Calculated properties

According to r²SCAN+rVV10, OH on an otherwise clean Ti(0001) surface (coverage 0.84 per nm², reacted: split into O (on Ti) and H (on Ti), 1 O-H bond opened) (remark: this method missed its lab check; the slab's magnetism is unchecked; the slab's magnetism is probably much exaggerated; other products may be lower) has an E$_{ads}$ for reactive adsorption from the gas phase (negative if exothermic) of -7.20 eV.
According to rev-vdW-DF2, MoCl$_5$ on the 0.5 ML threefold-O (2×1) precovered W(110) surface (coverage 0.88 per nm², reacted: split into MoCl4 (on O and W) and Cl (on W), 1 Mo-Cl bond opened) (remark: not checked against measurements; other products may be lower) has an E$_{ads}$ for reactive adsorption from the gas phase (negative if exothermic) of -3.25 eV.